DFT results

* corundum (Al₂O₃), C dopant on an O site, defect charge -2, C1 point symmetry: RPBE at r²SCAN's lattice mean C–Al distance (defect C to 3 Al neighbours) 1.899 angstrom